Compound & System & Method & Remark & ¹⁷O C_Q [MHz] \\
\hline
a-InGaZnO$_{4}$ (cooling rate 3 K/ps) & O atom (bonded to 1 In, 1 Ga and 1 Zn; 3.62 Å from the defect) at interstitial H (charge -1; as a hydroxyl; nearest metals Zn at 2.5 Å, Ga at 2.7 Å, Ga at 2.8 Å, Zn at 2.8 Å and In at 2.9 Å) & HSE06 on r2SCAN geometries & such values missed their lab check; a learned potential made the glass; metals trap two of the electrons, and in HSE06 such forms are almost never as stable as charge +1 & 5.30 \\